With r²SCAN+rVV10 on rev-vdW-DF2 geometries, we obtain for an ordered monolayer of the thiol C7H8S (R-SH → RS* + ½ H2, R = benzyl) on bare Ir(111) substrate (3.93 molecules per nm², 2 per cell) (remark: not checked against measurements) a bare-substrate work function of 5.65 eV.
With optB88-vdW on rev-vdW-DF2 geometries, we obtain for an ordered monolayer of the amine C10H6F17N (R-NH2 → RNH2*, R = 1H,1H,2H,2H-perfluorodecyl) on bare WC(0001), ending in W (2.73 molecules per nm², 1 per cell) (remark: not checked against measurements; noisy by about 0.05 eV) a bare-substrate work function of 5.08 eV.
Calculations on an ordered monolayer of the carboxylic acid C9H18O2 (R-COOH → RCOO* + ½ H2, R = octyl) on bare Cu(110) (3.72 molecules per nm², 1 per cell) with r²SCAN+rVV10 on rev-vdW-DF2 geometries (remark: not checked against measurements) yield a bare-substrate work function of 4.55 eV.
With optB88-vdW on rev-vdW-DF2 geometries, we obtain for an ordered monolayer of the phosphonic acid C7H9O3P (R-PO(OH)2 → RPO3H* + ½ H2, R = benzyl) on bare W(110) substrate (4.72 molecules per nm², 2 per cell) (remark: not checked against measurements; noisy by about 0.05 eV) a bare-substrate work function of 5.06 eV.
With optB88-vdW on rev-vdW-DF2 geometries, we obtain for an ordered monolayer of the thiol C11H25NS (R-SH → RS* + ½ H2, R = 11-aminoundecyl) on bare TiN(100) (4.48 molecules per nm², 2 per cell) (remark: not checked against measurements; noisy by about 0.05 eV) a bare-substrate work function of 3.19 eV.
With optB88-vdW on rev-vdW-DF2 geometries, we obtain for an ordered monolayer of the phosphonic acid C11H25O4P (R-PO(OH)2 → RPO3H* + ½ H2, R = 11-hydroxyundecyl) on clean (110) facet of NiAl (4.33 molecules per nm², 1 per cell) (remark: not checked against measurements; noisy by about 0.05 eV) a bare-substrate work function of 4.92 eV.
With optB88-vdW on rev-vdW-DF2 geometries, we obtain for an ordered monolayer of the phosphonic acid C12H24F3O3P (R-PO(OH)2 → RPO3H* + ½ H2, R = 12,12,12-trifluorododecyl) on bare Rh(111) substrate (3.22 molecules per nm², 1 per cell) (remark: not checked against measurements; noisy by about 0.05 eV) a bare-substrate work function of 5.47 eV.
Calculations on an ordered monolayer of the amine C10H6F17N (R-NH2 → RNH2*, R = 1H,1H,2H,2H-perfluorodecyl) on bare Ru(0001) (2.27 molecules per nm², 1 per cell) with optB88-vdW on rev-vdW-DF2 geometries (remark: not checked against measurements; noisy by about 0.05 eV) yield a bare-substrate work function of 5.32 eV.
Calculations on an ordered monolayer of the thiol C12H23F3S (R-SH → RS* + ½ H2, R = 12,12,12-trifluorododecyl) on bare Ag(111) (3.47 molecules per nm², 1 per cell) with r²SCAN+rVV10 on rev-vdW-DF2 geometries (remark: not checked against measurements) yield a bare-substrate work function of 4.56 eV.
With optB88-vdW on rev-vdW-DF2 geometries, we obtain for an ordered monolayer of the alcohol C18H38O (R-OH → RO* + ½ H2, R = octadecyl) on bare Au(111) substrate (5.49 molecules per nm², 2 per cell) (remark: not checked against measurements; noisy by about 0.05 eV; without the herringbone reconstruction) a bare-substrate work function of 5.49 eV.
Calculations on an ordered monolayer of the phosphonic acid C11H23O3P (R-PO(OH)2 → RPO3H* + ½ H2, R = undec-10-enyl) on bare Al(111) substrate (4.15 molecules per nm², 2 per cell) with optB88-vdW on rev-vdW-DF2 geometries (remark: not checked against measurements; noisy by about 0.05 eV) yield a bare-substrate work function of 4.21 eV.
Calculations on an ordered monolayer of the phosphonic acid C18H39O3P (R-PO(OH)2 → RPO3H* + ½ H2, R = octadecyl) on bare Pd(111) substrate (4.36 molecules per nm², 2 per cell) with r²SCAN+rVV10 on rev-vdW-DF2 geometries (remark: not checked against measurements; r2SCAN+rVV10's magnetism here may be an artefact) yield a bare-substrate work function of 5.34 eV.
With optB88-vdW on rev-vdW-DF2 geometries, we obtain for an ordered monolayer of the thiol C8H18S (R-SH → RS* + ½ H2, R = octyl) on theta-TaN(0001) terminated by Ta (5.38 molecules per nm², 2 per cell) (remark: not checked against measurements; noisy by about 0.05 eV) a bare-substrate work function of 5.27 eV.
Calculations on an ordered monolayer of the amine C6H7N (R-NH2 → RNH2*, R = phenyl) on clean (110) facet of RuAl (3.19 molecules per nm², 2 per cell) with rev-vdW-DF2 (remark: not checked against measurements; r2SCAN+rVV10's magnetism here may be an artefact) yield a bare-substrate work function of 4.95 eV.
Calculations on an ordered monolayer of the sulfonic acid C6H6O3S (R-SO3H → RSO3* + H*, R = phenyl, H* on a surface anion) on clean (110) facet of RuO2 (2.55 molecules per nm², 1 per cell) with r²SCAN+rVV10 on rev-vdW-DF2 geometries (remark: not checked against measurements; r2SCAN+rVV10's magnetism here may be an artefact) yield a bare-substrate work function of 5.60 eV.
Calculations on an ordered monolayer of the amine C18H39N (R-NH2 → RNH2*, R = octadecyl) on unpassivated (001) face of β-Mo2N (3.69 molecules per nm², 2 per cell) with BEEF-vdW on rev-vdW-DF2 geometries (remark: not checked against measurements; r2SCAN+rVV10's magnetism here may be an artefact) yield a bare-substrate work function of 4.06 eV.
Calculations on an ordered monolayer of the carboxylic acid C12H24O3 (R-COOH → RCOO* + ½ H2, R = 11-hydroxyundecyl) on bare Ta(110) substrate (4.35 molecules per nm², 1 per cell) with optB88-vdW on rev-vdW-DF2 geometries (remark: not checked against measurements; noisy by about 0.05 eV) yield a bare-substrate work function of 4.99 eV.
With rev-vdW-DF2, we obtain for an ordered monolayer of the sulfonic acid C10H5F17O3S (R-SO3H → RSO3* + ½ H2, R = 1H,1H,2H,2H-perfluorodecyl) on bare Pt(111) substrate (3.75 molecules per nm², 1 per cell) (remark: not checked against measurements) a bare-substrate work function of 5.99 eV.
With optB88-vdW on rev-vdW-DF2 geometries, we obtain for an ordered monolayer of the phosphonic acid C4H11O3P (R-PO(OH)2 → RPO3H* + ½ H2, R = butyl) on bare TiC(100) (4.29 molecules per nm², 2 per cell) (remark: not checked against measurements; noisy by about 0.05 eV) a bare-substrate work function of 4.70 eV.
Calculations on an ordered monolayer of the amine C6H7N (R-NH2 → RNH2*, R = phenyl) on bare Ti(0001) (3.37 molecules per nm², 1 per cell) with BEEF-vdW on rev-vdW-DF2 geometries (remark: not checked against measurements; r2SCAN+rVV10's magnetism here may be an artefact) yield a bare-substrate work function of 4.53 eV.
Calculations on an ordered monolayer of the thiol C4H10S (R-SH → RS* + ½ H2, R = butyl) on clean tetragonal W2N(001) with the β-Mo2N structure (5.46 molecules per nm², 1 per cell) with rev-vdW-DF2 (remark: not checked against measurements) yield a bare-substrate work function of 4.23 eV.